Simulation summary

## Co2ZnGa (space group I4/mmm)
r²SCAN results
interband ε2 (0.5 eV): 25
interband ε2 (0.75 eV): 32
interband ε2 (1 eV): 30
interband ε2 (1.25 eV): 27
interband ε2 (1.5 eV): 26
interband ε2 (2 eV): 19

## TiRuPtGa (space group I-4m2)
r²SCAN results
mean Bader charge (Ti): 1.54 e
mean Bader charge (Ru): -0.70 e
mean Bader charge (Pt): -1.30 e
mean Bader charge (Ga): 0.46 e

## BiSc$_4$P$_3$ (space group P6$_3$/mmc, no. 194)
r²SCAN results
bulk modulus: 91 GPa

## Cu$_2$TiP (space group I4$_1$/amd, no. 141)
r²SCAN results
field gradient Vzz (Ti): -1.99 ×10²¹ V/m²
field gradient's asymmetry (Ti): 0.05
quadrupole coupling size (Ti): 11.9 MHz
highest NQR line (Ti): 2.55 MHz
field gradient Vzz (P): 2.01 ×10²¹ V/m²
field gradient's asymmetry (P): 0.03

## PdSr$_2$Si$_3$ (space group P6/mmm, no. 191)
r²SCAN results
remark: metallic, and in good metals electrons carry most of the heat
bulk over shear modulus: 1.55
longitudinal sound speed: 5.41 km/s
transverse sound speed: 3.19 km/s
mean sound speed: 3.53 km/s
Debye temperature: 370 K
minimum lattice thermal conductivity: 0.81 W/(m K)

## Sn$_2$NiMg$_2$ (space group C2/m, no. 12)
r²SCAN results
bulk modulus: 58 GPa

## Zn$_8$CuNi$_2$ (space group C2/m, no. 12)
r²SCAN results
volume: 13 Å³/atom

## InCeSe$_2$ (space group R$\bar{3}$m, no. 166)
r2SCAN+rVV10 results
volume: 31 Å³/atom

## Pt$_5$Fe (space group Cmmm, no. 65)
r²SCAN results
bulk modulus: 253 GPa

## V2Ni8B (space group Immm)
r²SCAN results
net moment: 0.0 μB/atom

## hexagonal Mn$_5$Si$_3$ (space group P6$_3$/mcm, no. 193)
r²SCAN results
site moments (Si): -0.17 μB

## ordered Rb$_{0.5}$K$_{0.5}$GaCl$_4$ (space group R$\bar{3}$, no. 148)
r2SCAN+rVV10 results
hole mass (in the ab plane): 14 m_e
hole mass (along c): 7.9 m_e

## Al$_5$Cu$_2$Zr (space group I4/mmm, no. 139)
r²SCAN results
interband ε2 (3 eV): 23
interband ε2 (5 eV): 8.5

## Zr2Ni9Sb (space group P4/mmm)
r²SCAN results
mean Bader basin volume (Zr): 12.0 Å³
mean Bader basin volume (Ni): 12.5 Å³
mean Bader basin volume (Sb): 16.5 Å³

## TaSnTi$_2$O$_8$ (space group Cmmm, no. 65)
HSE06 results
sizes of the largest moments within atomic spheres (Ti): 0.34 μB

## C$_{26}$H$_{30}$N$_{12}$O$_8$ (space group P$\bar{1}$, no. 2)
HSE06 results
calculated band gap: 3.9 eV